DFT results

antiparallel bilayer of WGe2N4 in AbBcBbA CbBaBbC stacking, sites lettered from the bottom, anions in capitals by HSE06-D3(BJ) on r2SCAN+rVV10 geometries (remark: not checked against measurements; sensitive to the layer spacing, which this method didn't relax) -> energy relative to AbBcBbA BaAcAaB stacking 63.79 meV per unit cell